Calculations on the complex of Cl with a Ge dangling bond (three Ge neighbors) in the vicinity of the Ge(001)/Al2O3 interface (depth 0.3 Å in the Ge, upper (001) face against Al2O3, interface 1) with r2SCAN (remark: one site in one model; includes a wider rearrangement of the stack; the site was built around H, so may be tight; a lower structure may be missing; the passivant also bonds to other atoms; not checked against measurements) yield a passivation reaction energy (negative if exothermic) exchanging atoms with Cl2 molecules (Fermi level at mid-gap of Ge) of -0.18 eV and a passivation reaction energy (negative if exothermic) from HCl, releasing 1/2 H2 (Fermi level at mid-gap of Ge) of 0.79 eV.
With HISS, we obtain for the oxygen vacancy with an added chlorine atom near the interface of Al2O3 deposited on cation-terminated In0.5Ga0.5As(001) (0.1 Å inside In0.5Ga0.5As from interface 1, the cation-terminated top In0.5Ga0.5As (001) surface capped by Al2O3) (remark: one site in one model; includes a wider rearrangement of the stack; not checked against measurements) a passivation reaction energy (negative if exothermic) exchanging atoms with Cl2 molecules (Fermi level at mid-gap of In0.5Ga0.5As) of -1.53 eV and a passivation reaction energy (negative if exothermic) from HCl, releasing 1/2 H2 (Fermi level at mid-gap of In0.5Ga0.5As) of -0.51 eV.